formula & space group & case & theory & work function Φ [eV] \\
\hline
Y$_2$NBi & - & thin film exposing the (100) face, about 11 Å thick (on the ordered crystal's own axes), with Lu for the outermost Y & GGA-PBEsol & 3.4 \\
CoNi & C2/m & (001) surface, 11.3 Å film & r²SCAN & 4.8 \\
D022 MoNi$_3$ (1 0 0) & - & 7.1 Å film & HSE & 4.8 \\
RuPt (10-11) & R-3m & 4.7 Å film & r2SCAN+SOC & 5.3 \\